DFT results

LiAlO2 (P41212), (001) surface, 9.4 Å film
functional: DFT (PBEsol)
mean distance to the nearest neighbour: 1.764 Å
distance between the film's outermost nuclei: 8.013 Å
shortest distance between two atoms: 1.669 Å

MoSeTe (P-3m1), sheet, 3 layers
functional: rev-vdW-DF2
mean distance to the nearest neighbour: 2.610 Å
height between the outermost atoms: 17.07 Å
mean spacing of the layers: 6.787 Å

B20 manganese silicide (001) surface, 6.7-Å-thick slab
functional: DFT (PBEsol)
mean distance to the nearest neighbour: 2.333 Å
distance between the film's outermost nuclei: 5.271 Å
shortest distance between two atoms: 2.316 Å

NiCu2, (111)-oriented film, ~13 Å thick, outermost Cu replaced by Pt
functional: DFT (PBE)
mean distance to the nearest neighbour: 2.366 Å
height between the outermost atoms: 11.01 Å
distance from a replaced site to the nearest atom of the rest of the film: 2.337 Å

NiAs-type CrSb (P63/mmc), (10-10) surface, 13.7 Å film
functional: DFT (PBEsol)
mean distance to the nearest neighbour: 2.679 Å
distance between the film's outermost nuclei: 12.53 Å
shortest distance between two atoms: 2.671 Å

Ba2Li2CS (11-20) surface (P-6m2), 4.1-Å-thick slab
functional: r2SCAN meta-GGA
mean distance to the nearest neighbour: 2.425 Å
distance between the film's outermost nuclei: 2.658 Å
shortest distance between two atoms: 2.158 Å

IrCoNiSi6 (100) surface (I4mm), 3.9-Å-thick slab
functional: DFT (PBE)
mean distance to the nearest neighbour: 2.320 Å
distance between the film's outermost nuclei: 2.942 Å
shortest distance between two atoms: 2.274 Å

In2AlSb3 (100) surface (I-4m2), 4.5-Å-thick slab
functional: DFT (PBEsol)
mean distance to the nearest neighbour: 2.714 Å
distance between the film's outermost nuclei: 3.650 Å
shortest distance between two atoms: 2.625 Å

niobium(II) sulfide (11-20) surface (P-6m2), 4.9-Å-thick slab
functional: r2SCAN meta-GGA
mean distance to the nearest neighbour: 2.495 Å
distance between the film's outermost nuclei: 3.766 Å
shortest distance between two atoms: 2.468 Å

SnSSe (P6_3mc), atomically thin sheet, 4-layer
functional: PBE+D3(BJ)
mean distance to the nearest neighbour: 2.639 Å
height between the outermost atoms: 20.77 Å
mean spacing of the layers: 5.899 Å

Sn2TeS2Se (Cm), atomically thin sheet, 1-layer
functional: PBE+D3(BJ)
mean distance to the nearest neighbour: 2.666 Å
height between the outermost atoms: 3.470 Å
lattice constant a: 3.769 Å
lattice constant b: 6.597 Å

molybdenum monophosphide (10-10) surface (P6_3/mmc), 11.0-Å-thick slab
functional: DFT-LDA
mean distance to the nearest neighbour: 2.373 Å
distance between the film's outermost nuclei: 10.14 Å
shortest distance between two atoms: 2.286 Å

MgAu2TiGe2 (R3m), (11-20) surface, 6.4 Å film
functional: DFT (PBEsol)
mean distance to the nearest neighbour: 2.566 Å
distance between the film's outermost nuclei: 5.268 Å
shortest distance between two atoms: 2.496 Å

NbNO (110) surface (I4_1md), 5.6-Å-thick slab
functional: DFT (PBE)
mean distance to the nearest neighbour: 1.886 Å
distance between the film's outermost nuclei: 4.813 Å
shortest distance between two atoms: 1.847 Å

zirconium(III) nitride, (10-10)-oriented film, ~8 Å thick, outermost Zr replaced by Nb
functional: DFT (PBEsol)
mean distance to the nearest neighbour: 2.190 Å
height between the outermost atoms: 6.651 Å
distance from a replaced site to the nearest atom of the rest of the film: 2.132 Å

δ-hafnium(III) nitride (110) surface, 9.5-Å-thick slab
functional: DFT-LDA
mean distance to the nearest neighbour: 2.167 Å
distance between the film's outermost nuclei: 7.743 Å
shortest distance between two atoms: 2.125 Å

PbSnSTe (100) surface (Pmmn), 6.5-Å-thick slab
functional: r2SCAN meta-GGA
mean distance to the nearest neighbour: 2.850 Å
distance between the film's outermost nuclei: 4.396 Å
shortest distance between two atoms: 2.626 Å

MnFe2Ni3 (110) surface (Pmmm), 6.1-Å-thick slab
functional: DFT (PBEsol)
mean distance to the nearest neighbour: 2.425 Å
distance between the film's outermost nuclei: 4.433 Å
shortest distance between two atoms: 2.383 Å

MoSi2-type Cr2Al (100) surface, 5.8-Å-thick slab
functional: DFT (PBEsol)
remark: doubtful
mean distance to the nearest neighbour: 2.292 Å
distance between the film's outermost nuclei: 4.784 Å
shortest distance between two atoms: 2.157 Å

B2CS (11-20) surface (R3m), 7.2-Å-thick slab
functional: DFT (PBEsol)
mean distance to the nearest neighbour: 1.637 Å
distance between the film's outermost nuclei: 6.278 Å
shortest distance between two atoms: 1.458 Å

alpha-NaFeO2-type potassium bismuth disulfide (11-20) surface, 10.4-Å-thick slab
functional: r2SCAN meta-GGA
mean distance to the nearest neighbour: 2.812 Å
distance between the film's outermost nuclei: 8.719 Å
shortest distance between two atoms: 2.615 Å

Heusler LiAg2Sn (Fm-3m), (110) surface, 6.9 Å film
functional: DFT (PBEsol)
mean distance to the nearest neighbour: 2.744 Å
distance between the film's outermost nuclei: 5.020 Å
shortest distance between two atoms: 2.664 Å

CdHgSTe (R3m), (11-20) surface, 8.7 Å film
functional: DFT (PBEsol)
mean distance to the nearest neighbour: 2.555 Å
distance between the film's outermost nuclei: 7.478 Å
shortest distance between two atoms: 2.464 Å

TaMoC2 (11-20) surface (P-6m2), 5.9-Å-thick slab
functional: DFT (PBEsol)
mean distance to the nearest neighbour: 2.074 Å
distance between the film's outermost nuclei: 4.321 Å
shortest distance between two atoms: 1.990 Å